Simulation summary

crystal; space group; theory; K0 [GPa]
ThAl4Si2; Cmmm, no. 65; r²SCAN; 101